Task: estimate the rev-vdW-DF2 result for SiH3N(CH3)2 adsorbed on Si-terminated C54-TiSi2(111) precovered with 13.2 F per nm² (1.36 nm² cell) (remark: the surface itself rearranges; the layer rearranges into a lower form than its reference; it may split as it lands; the layer has a lower arrangement that the search missed; the search may have missed a lower arrangement of the layer; may include a further rebuilding of the surface; the layer is metastable).
Answer: minimum adsorbate–surface N–Si distance 1.99 Å, maximum C-N bond length within the adsorbate 1.51 Å, d_N–Si of the adsorbed species 1.85 Å and maximum Si-H bond length within the adsorbate 1.49 Å